crystal, space group, method, result
In3Te4, C2/m, r²SCAN, density 6.41 g/cm³; energy above competing phases 63 meV/atom; cohesive energy 2.72 eV/atom; states at Fermi level 0.20 per eV per atom
SrPtIn, Pnma, r²SCAN+rVV10, density 9.13 g/cm³; energy above competing phases -17 meV/atom; cohesive energy 4.44 eV/atom; states at Fermi level 0.47 per eV per atom
ordered Mg0.75Zn0.25Se, P-43m, r²SCAN, density 3.71 g/cm³; energy above competing phases 16 meV/atom; cohesive energy 3.39 eV/atom
Re4As6Se3, R3m, r²SCAN, density 9.40 g/cm³; energy above competing phases -17 meV/atom; cohesive energy 4.47 eV/atom; states at Fermi level 0.05 per eV per atom
V4W3Al, Im-3m, r²SCAN, density 11.32 g/cm³; energy above competing phases 27 meV/atom; cohesive energy 5.93 eV/atom; states at Fermi level 0.35 per eV per atom
Ta2S, Pbcm, r²SCAN, density 12.41 g/cm³; energy above competing phases 27 meV/atom; cohesive energy 7.00 eV/atom; states at Fermi level 0.33 per eV per atom
HfOSe, P213, r²SCAN, density 9.28 g/cm³; energy above competing phases 65 meV/atom; cohesive energy 6.52 eV/atom
Tb3Sb5O12, I-43m, r²SCAN, density 6.71 g/cm³; energy above competing phases -46 meV/atom